First-principles data

Crystal  Space group  Functional  Result  measured
teepleite (Na2[B(OH)4]Cl)  -  r²SCAN+rVV10  density 2.17 g/cc; E_hull (compound itself excluded from the hull) -4 meV atom⁻¹; cohesive energy 4.29 eV per atom  density 2.08 g/cm³ (teepleite, from X-ray cell)
Ni5SbTe2  I4/mmm, No. 139  r²SCAN+rVV10  density 8.24 g/cc; E_hull (compound itself excluded from the hull) -14 meV atom⁻¹; cohesive energy 4.24 eV per atom; total density of states (TDOS) at EF 0.63 per eV per atom  -
CaMg8Cu4  I4/mmm, No. 139  DFT (r2SCAN)  density 3.33 g/cc; E_hull (compound itself excluded from the hull) 44 meV atom⁻¹; cohesive energy 2.48 eV per atom; total density of states (TDOS) at EF 0.41 per eV per atom  -
ZrNiIn  P-62c, No. 190  DFT (r2SCAN)  density 8.30 g/cc; E_hull (compound itself excluded from the hull) 9 meV atom⁻¹; cohesive energy 4.72 eV per atom; total density of states (TDOS) at EF 0.40 per eV per atom  -
La3Rh4P4  Immm, No. 71  DFT (r2SCAN)  density 7.72 g/cc; E_hull (compound itself excluded from the hull) 16 meV atom⁻¹; cohesive energy 5.62 eV per atom; total density of states (TDOS) at EF 0.38 per eV per atom  -
RhSbAs  P21/c, No. 14  DFT (r2SCAN)  density 8.40 g/cc; E_hull (compound itself excluded from the hull) -25 meV atom⁻¹; cohesive energy 4.16 eV per atom  density 8.55 g/cm³ (arsenopyrite, 298 K)
Sr2Zn3As2O2  I4/mmm, No. 139  DFT (r2SCAN)  density 5.81 g/cc; E_hull (compound itself excluded from the hull) -4 meV atom⁻¹; cohesive energy 3.65 eV per atom  -
NdAlGe  I41md, No. 109  DFT (r2SCAN)  density 6.06 g/cc; E_hull (compound itself excluded from the hull) -62 meV atom⁻¹; total density of states (TDOS) at EF 0.06 per eV per atom  -
LaY2Mg2  I4/mmm, No. 139  DFT (r2SCAN)  density 3.97 g/cc; E_hull (compound itself excluded from the hull) 19 meV atom⁻¹; cohesive energy 3.20 eV per atom; total density of states (TDOS) at EF 0.99 per eV per atom  -
RuNbO4  Cmmm  DFT (r2SCAN)  density 6.33 g/cc; E_hull (compound itself excluded from the hull) 97 meV atom⁻¹; cohesive energy 6.03 eV per atom; total density of states (TDOS) at EF 0.35 per eV per atom  -
Ta2BS  P63/mmc, No. 194  DFT (r2SCAN)  density 11.98 g/cc; E_hull (compound itself excluded from the hull) 20 meV atom⁻¹; cohesive energy 7.21 eV per atom; total density of states (TDOS) at EF 0.28 per eV per atom  -
Sr3SbBO3  P63/mmc  DFT (r2SCAN)  density 4.35 g/cc; E_hull (compound itself excluded from the hull) -56 meV atom⁻¹; cohesive energy 5.42 eV per atom  -
CaAuP  P63/mmc, No. 194  DFT (r2SCAN)  density 7.15 g/cc; E_hull (compound itself excluded from the hull) -86 meV atom⁻¹; cohesive energy 3.97 eV per atom; total density of states (TDOS) at EF 0.05 per eV per atom  -
Sc6CN2  C2/m, No. 12  DFT (r2SCAN)  density 3.47 g/cc; E_hull (compound itself excluded from the hull) 22 meV atom⁻¹; cohesive energy 5.75 eV per atom; total density of states (TDOS) at EF 0.54 per eV per atom  -
ZnInGaTe4  I-4, No. 82  r²SCAN+rVV10  density 5.70 g/cc; E_hull (compound itself excluded from the hull) 3 meV atom⁻¹; cohesive energy 2.94 eV per atom  -
ScAu2  Imma  DFT (r2SCAN)  density 12.36 g/cc; E_hull (compound itself excluded from the hull) 199 meV atom⁻¹; cohesive energy 4.27 eV per atom; total density of states (TDOS) at EF 0.41 per eV per atom  -